Computed values

[PBEsol] Pb2SbVO6 (P4/mmm, no. 123): crystallographic density D_x = 8.930 g cm⁻³, average nearest-neighbor distance ⟨d_NN⟩ = 2.126 Å, lattice parameter a = 3.966 Å, c-axis lattice parameter = 8.076 Å, mean distance between the antimony site and the 6 closest atoms = 2.004 Å
[PBEsol] Mg3Zn2CdO6 (P31m, no. 157) (remark: doubtful): average high-frequency dielectric constant = 4.104, direction-averaged n(0) = 2.026